DFT results

- zinc-blende GaAs (F-43m), Be on Ga's site next to a vacancy of Ga, charge -1, Cs symmetry, atom: the defect's Be, with 4 As as neighbours: r²SCAN (remark: the ground state's spin is unsure; a nearby empty level may soften the modes too much) Einstein frequency along the stiffest axis (all other atoms fixed) 457 cm⁻¹, Einstein wavenumber along the intermediate principal axis (all other atoms fixed) 451 cm⁻¹, lowest principal Einstein frequency of the atom with the rest of the lattice held fixed 416 cm⁻¹